First-principles data

Compound, System, Theory, Remark, Result
substrate-free single-layer h-BN, "one impact of a neutral 35 eV Ar atom, incident along the normal, on a line that passes 0.71 Å from B at the top and 0.73 Å from N at the top, slab at 0 K", r2SCAN molecular dynamics, "one trajectory, not a mean", "kinetic energy of the atoms that stay (at the run's end, after 277 fs) 15.03 eV; gain in potential energy (at the run's end, after 277 fs) 11.55 eV; energy carried off by the damping that stands for the surrounding solid (at the run's end, after 277 fs) 7.85 eV"
"HfO2:(Sr,W) in the polar Pca2₁ phase, on 3.12% and 3.12% of cation sites respectively", "σ = 0, Hf30SrWO64 SQS (one configuration), lowest path found for P reversal of 32 f.u., no constraint on the path", HSE06 on r2SCAN+rVV10 geometries, not checked against measurements; its saddle is one of uniform reversal, switching barrier 43.9 meV per formula unit
β-Si3N4(0001) with 6.0 Si-H and 6.0 NH per nm², "etch step (*N)2(*NH)SiH + HF(g) + NH3(g) → (*N)2(*NH)SiF + H2(g) + NH3(g) (HF replacing H, with NH3 as the proton's relay), 1.50 nm² cell", r2SCAN+rVV10, the saddle covers only part of the step, zero-point correction to the activation barrier (from the adsorbed state) -0.02 eV; zero-point correction to the transition-state energy (relative to the separated reactants) 0.14 eV
CdTe, "complex of H at an interstitial site and H at an interstitial site, charge 0, D2d symmetry, local vibrational mode: the 2nd highest of 5, mainly a rattling of the whole H2 molecule, 2-fold degenerate", r²SCAN, -, share of the mode's kinetic energy (on one of the defect's two H) 0.50; share of the mode's kinetic energy (on the other of the defect's two H) 0.49